{"formula": "NbScSi", "sg": "P4/nmm", "xc": "DFT (PBEsol)", "remark": "doubtful: the average over energy may be far from the value at the Fermi level itself, and can even change the other way", "DOS near E_F (about ±0.4 eV) [states/eV per atom]": 0.793}
{"formula": "Au2Pd3Pt", "sg": "P4/mmm", "case": "neutral Pd_Au center, 24-atom supercell", "xc": "HSE12s", "DOS near E_F (about ±0.4 eV) [states/eV per atom]": 0.795}
{"formula": "Ni3Mo", "sg": "P6_3/mmc", "case": "neutral Mo_Ni center, 24-atom supercell", "xc": "DFT (PBEsol)", "DOS near E_F (about ±0.4 eV) [states/eV per atom]": 0.953}
{"formula": "Bi3In3Zr10", "sg": "P-62m", "case": "neutral Va_Zr center (8-fold site), 32-atom supercell", "xc": "hybrid DFT (HSE06)", "DOS near E_F (about ±0.4 eV) [states/eV per atom]": 0.495}
{"formula": "NbTa3Se3S3", "sg": "Pm", "xc": "DFT (LDA)", "DOS near E_F (about ±0.4 eV) [states/eV per atom]": 0.445}
{"formula": "Pt4Hf3Si4", "sg": "C2/m", "case": "As_Si center (next to 3 Hf and 6 Pt), substitution level 1/12", "xc": "hybrid DFT (HSE06)", "DOS near E_F (about ±0.4 eV) [states/eV per atom]": 0.233}
{"formula": "Pd2Pt5Au3Ag", "sg": "Cm", "xc": "DFT (PBEsol)", "DOS near E_F (about ±0.4 eV) [states/eV per atom]": 1.119, "excess enthalpy over a mechanical mixture of C2/m Pd2Au8Ag and C2/m Pd2Pt8Ag [meV per atom]": 56.80}
{"formula": "Sc5Si3", "sg": "P63/mcm", "case": "Mo substituting for Sc (15-fold site), 1 in 20", "xc": "DFT (LDA)", "DOS near E_F (about ±0.4 eV) [states/eV per atom]": 0.710}
{"formula": "NbMo2TiS8", "sg": "Imm2", "case": "neutral O_i center, 24-atom supercell", "xc": "rVV10", "DOS near E_F (about ±0.4 eV) [states/eV per atom]": 0.246, "net spin magnetic moment per cell [μB]": 0.000, "maximum atom-resolved spin moment [μB]": 0.000}
{"formula": "Bi3CoMn2S6", "sg": "C2/m", "xc": "optB86b-vdW", "DOS near E_F (about ±0.4 eV) [states/eV per atom]": 0.596, "spin polarization around the Fermi energy [%]": -56.67, "maximum atom-resolved spin moment [μB]": 2.042}
{"formula": "Ga2Cu5Au", "sg": "I4/mmm", "case": "neutral Cu_Ga center, 32-atom supercell", "xc": "hybrid DFT (HSE06)", "DOS near E_F (about ±0.4 eV) [states/eV per atom]": 0.235}
{"formula": "Ga3AuPd4Sr2", "sg": "P-4m2", "xc": "DFT (PBEsol)", "DOS near E_F (about ±0.4 eV) [states/eV per atom]": 0.465}
{"formula": "NbB2", "sg": "P-3m1", "case": "vanadium on the Nb site, substitution level 1/18", "xc": "r2SCAN+SOC", "DOS near E_F (about ±0.4 eV) [states/eV per atom]": 0.342}
{"formula": "Ta2Nb2Mn", "sg": "I4/mmm", "case": "Ti substituting for Ta, 1 in 10", "xc": "DFT (PBEsol)", "DOS near E_F (about ±0.4 eV) [states/eV per atom]": 0.916}
{"formula": "Mo3TiC2N2", "sg": "P-6m2", "case": "neutral Va_Mo center (next to 3 C and 3 N), 32-atom supercell", "xc": "DFT (LDA)", "DOS near E_F (about ±0.4 eV) [states/eV per atom]": 0.425}
{"formula": "ReSrBa2O6", "sg": "C2/m", "case": "neutral Cu_i center, 30-atom supercell", "xc": "DFT (PBEsol)", "remark": "doubtful: two programs disagree under PBEsol", "DOS near E_F (about ±0.4 eV) [states/eV per atom]": 0.415, "net spin magnetic moment per cell [μB]": 0.547, "maximum atom-resolved spin moment [μB]": 0.568}
{"formula": "AlMoWTi", "sg": "F-43m", "case": "neutral Va_W center, 32-atom supercell", "xc": "MVS", "DOS near E_F (about ±0.4 eV) [states/eV per atom]": 0.710}
{"formula": "Co4IrZr", "sg": "F-43m", "case": "neutral Va_Ir center, 24-atom supercell", "xc": "DFT (r2SCAN)", "DOS near E_F (about ±0.4 eV) [states/eV per atom]": 0.906, "spin polarization around the Fermi energy [%]": -54.12, "net spin magnetic moment per cell [μB]": 26.09, "maximum atom-resolved spin moment [μB]": 1.834}
{"formula": "CeO", "sg": "Fm-3m", "case": "neutral Va_O center, 32-atom supercell", "xc": "hybrid DFT (HSE06)", "DOS near E_F (about ±0.4 eV) [states/eV per atom]": 0.499}
{"formula": "AuAs2OF11", "sg": "P1", "case": "pair in the close arrangement", "xc": "rVV10", "DOS near E_F (about ±0.4 eV) [states/eV per atom]": 0.088, "pair association energy (negative favors association) [eV]": 0.526}
{"formula": "Au3LaAs2", "sg": "P-1", "xc": "hybrid DFT (HSE06)", "DOS near E_F (about ±0.4 eV) [states/eV per atom]": 0.112}
{"formula": "Ba5Sr4Ca4", "sg": "P-1", "xc": "BEEF-vdW", "DOS near E_F (about ±0.4 eV) [states/eV per atom]": 1.436}
{"formula": "Ta3Nb2Fe", "sg": "Cmmm", "case": "neutral Ta vacancy (next to 4 Fe, 4 Nb and 6 Ta), 24-atom cell", "xc": "DFT (PBEsol)", "DOS near E_F (about ±0.4 eV) [states/eV per atom]": 1.027, "net spin magnetic moment per cell [μB]": 0.000, "maximum atom-resolved spin moment [μB]": 0.000}
{"formula": "Bi3Sr2", "sg": "Pnna", "xc": "DFT (LDA)", "DOS near E_F (about ±0.4 eV) [states/eV per atom]": 0.359}
{"formula": "MoAs", "sg": "P3m1", "case": "neutral As_i center, 36-atom supercell", "xc": "r2SCAN+D3(BJ)", "DOS near E_F (about ±0.4 eV) [states/eV per atom]": 0.436}
{"formula": "double perovskite OsNiBa2O6", "case": "Y_Ba center, substitution level 1/8", "xc": "vdW-DF-cx", "DOS near E_F (about ±0.4 eV) [states/eV per atom]": 0.523, "spin polarization around the Fermi energy [%]": 26.11, "net spin magnetic moment per cell [μB]": 15.62, "maximum atom-resolved spin moment [μB]": 1.568}
{"formula": "Zr3HfC4", "sg": "R-3m", "case": "N_C center (next to 6 Zr), substitution level 1/16", "xc": "r2SCAN+SOC", "DOS near E_F (about ±0.4 eV) [states/eV per atom]": 0.136}
{"formula": "Ta2Zr3Ge3", "sg": "P6_3/mcm", "xc": "MS-B86bl", "DOS near E_F (about ±0.4 eV) [states/eV per atom]": 0.568}
{"formula": "CuPt4CoW2", "sg": "P4/mmm", "xc": "DFT (r2SCAN)", "DOS near E_F (about ±0.4 eV) [states/eV per atom]": 0.990, "maximum atom-resolved spin moment [μB]": 1.962, "spin polarization around the Fermi energy [%]": 0.41}
{"formula": "VHf", "sg": "Pm-3m", "xc": "DFT (r2SCAN)", "DOS near E_F (about ±0.4 eV) [states/eV per atom]": 0.686, "spin polarization around the Fermi energy [%]": -49.68, "modulus of rigidity (Hill average) [GPa]": 79.42, "E_VRH [GPa]": 194.4, "maximum atom-resolved spin moment [μB]": 2.171, "mixing enthalpy (reference states: V and Hf, both in space group Im-3m) [meV per atom]": -114.9}
{"formula": "InTe", "sg": "Fm-3m", "case": "Si substituting for In, 1 in 16", "xc": "DFT (PBEsol)", "DOS near E_F (about ±0.4 eV) [states/eV per atom]": 0.416}
{"formula": "NbTa4TiC6", "sg": "Pmm2", "case": "Sn_Nb center, substitution level 1/4", "xc": "optB88-vdW", "DOS near E_F (about ±0.4 eV) [states/eV per atom]": 0.319}